Formula	Symmetry	Theory	Remark	ΔE relative to the P4212 configuration [meV per atom]
ReMoO6	P4/mmm	PBE	doubtful: it includes the strain energy of another functional's geometry	-6.678